formula & symmetry & case & functional & remark & result \\
\hline
Al$_{2}$GaInN$_{4}$ & Pm & - & DFT-PBEsol & without LO-TO splitting & top zone-centre optical mode 719 cm-1 \\
AuNaCl$_{2}$ & Amm2 & at 1 GPa & DFT-PBEsol & - & average volume per atom 20.7 Å³ per atom \\
Ti$_{3}$SrBa$_{2}$O$_{9}$ & Cmmm & (001) in-plane biaxial strain of +1% & DFT-PBEsol & - & E$_{strain}$ 2.555 meV atom⁻¹; average in-plane normal stress (+ tensile, − compressive) 3.454 GPa \\
Y$_{2}$MgTe$_{4}$ & P$\bar{6}$m2 & (0001) in-plane biaxial strain of +1% & DFT (r2SCAN) & - & directionally averaged hole effective mass (harmonic mean) 0.772 m_0; E$_{strain}$ 1.514 meV atom⁻¹; average in-plane normal stress (+ tensile, − compressive) 0.603 GPa \\
InGaAl2P4 & Cm & - & DFT-PBEsol & - & average volume per atom 21.6 Å³ per atom \\
4H-ZnS & P63mc & -2.25% biaxial strain in the (0001) plane, other dimensions held & DFT-PBEsol & - & lowest zone-centre optic mode frequency (negative when imaginary) 49.30 cm-1 \\
ZnHgSSe & R3m & (0001) in-plane biaxial strain of +3% & DFT-PBEsol & - & lattice parameter along the a axis 4.191 angstrom; unit-cell parameter c 19.50 angstrom; calculated density 6.330 g/cm^3; average nearest-neighbour interatomic distance 2.426 angstrom; minimum distance from Se to its nearest neighbors 2.517 angstrom; longest Se–X distance (X = first-shell neighbor) 2.651 angstrom \\
Li2SnN2 & P-3m1 & - & SevenNet-l3i5+D3(BJ) (machine-learned potential) & - & lowest zone-centre optic mode frequency (negative when imaginary) 262.9 cm-1 \\